DFT results

Task: estimate the PBEsol result for the (001) CoS2Cl2 surface in C2/m (20.9 Å thick film).
Answer: surface energy 0.38 J/m2

Q: What does HSE06 give for the (110) surface of SrMgLaIn in F-43m (14.0 Å film) (remark: doubtful: it includes the strain energy of another functional's geometry)?
A: The surface energy is 0.65 J/m2.

Q: What does r2SCAN+rVV10 give for the (100) CuAg2Mg surface in I-4m2 (3.9 Å thick film)?
A: The surface energy is 1.25 J/m2.

Q: What does PET-OMat-S (machine-learned potential) give for the (010) surface of Ba2SrAl2As4 in C2/m (8.3 Å film)?
A: The surface energy is 0.67 J/m2.

Q: What does LDA give for the (10-10) surface of CaCd2 in P63/mmc (15.4 Å film) (remark: doubtful: it includes the strain energy of another functional's geometry)?
A: The surface energy is 0.85 J/m2.

Task: estimate the SevenNet-l3i5 (machine-learned potential) result for the (10-10) GaNi2La surface in R-3m (12.0 Å thick film).
Answer: surface energy 1.21 J/m2

Q: What does r²SCAN give for the (010) Bi3PS3 surface in P2_1/m (6.1 Å thick film) (remark: doubtful: it includes the strain energy of another functional's geometry)?
A: The surface energy is 0.61 J/m2.

Q: What does PET-OMat-S (machine-learned potential) give for the (10-10) PbPdYb surface in P-62m (13.5 Å thick film)?
A: The surface energy is 0.89 J/m2.

Task: estimate the r2SCAN+SOC result for the (11-20) surface of AuPd2InSn2 in P-3m1 (9.1 Å film) (remark: doubtful: it includes the strain energy of another functional's geometry).
Answer: surface energy 0.70 J/m2

Task: estimate the PBEsol result for the (111) L12 Ir3Ti surface in Pm-3m (6.6 Å thick film).
Answer: surface energy 2.87 J/m2

Task: estimate the MACE-MPA-0 (machine-learned potential) result for the (10-10) Mg4Ca3 surface in P6_3/m (8.1 Å thick film).
Answer: surface energy 0.55 J/m2

Task: estimate the PET-OMAD-S (machine-learned potential) result for the (110) Zr2Hf3CN4 surface in I4/mmm (6.8 Å thick film).
Answer: surface energy 1.53 J/m2

Task: estimate the r²SCAN result for the (100) Zn2Au2La surface in I4/mmm (6.1 Å thick film).
Answer: surface energy 1.12 J/m2

Q: What does r2SCAN+D3(BJ)-ATM give for the (001) surface of CuPdBiSe3 in P212121 (20.0 Å film)?
A: The surface energy is 0.39 J/m2.

Task: estimate the r²SCAN result for the (110) AlMo surface in Fd-3m (8.7 Å thick film).
Answer: surface energy 2.21 J/m2

Task: estimate the LDA result for the (110) surface of AgCuAl3 in I4mm (11.9 Å film) (remark: doubtful: it includes the strain energy of another functional's geometry).
Answer: surface energy 1.38 J/m2